Computed values

According to LDA, GaSiGe2 in P-1, #2 has an energy relative to the P2 order of -8.382 meV/atom.
At the revPBE level, SnHfSiO6 in P222_1, #17 (P2221-type order, 100% pairs of dissimilar atoms) shows an energy relative to the P2 order of 2.519 meV/atom.